Computed values

Within HSE06, a (110)-oriented film of PbO2 (t ≈ 9 Å, outermost O atoms replaced with S) is found to have an electron affinity (EA) of 5.99 eV. Within r2SCAN, a (11-20) film of RbRuF6 (about 8 Å thick) is found to have an electron affinity (EA) of 6.38 eV.